Within transition-state theory on r2SCAN+rVV10, the reaction O-H* + MoCl5 → O-MoCl4* + HCl at a full inhibitor layer of butyltrihydroxysilane (bound by Si(nBu)(OH)3 + H* → SiC4H11O2* + H2O; 2.8 per nm²) on amorphous SiO2 with 4.1×10¹⁴ OH/cm² (1.45 nm² cell, gas at 10 Pa) (remark: not checked against measurements; one patch of a glass that a learned potential made; the slab has a lower form; with estimated vibrations) is found to have a log10 of the prefactor of the reaction from the adsorbed state in s⁻¹ (400 °C) of 13.1 and a log10 of the rate constant of the reaction from the adsorbed state in s⁻¹ (400 °C) of 0.1.

The reaction [C2H3O2]* + HfCp(NMe2)3 → NMe2* + [C2H3O2]Hf(C5H5)(NMe2)2* (HfCp(NMe2)3 = (cyclopentadienyl)tris(dimethylamido)hafnium) at a full inhibitor layer of acetic acid (bound by AcOH → C2H3O2* + ½ H2; 7.6 per nm²) on bare Ru(0001) (1.57 nm² cell, gas at 10 Pa) was studied in transition-state theory on r2SCAN+rVV10 (remark: not checked against measurements; from a constrained structure, not a true saddle; with estimated vibrations), where its log10 of the prefactor of the reaction from the adsorbed state in s⁻¹ (250 °C) equals 8.4 and its log10 of the rate constant of the reaction from the adsorbed state in s⁻¹ (250 °C) equals -42.6.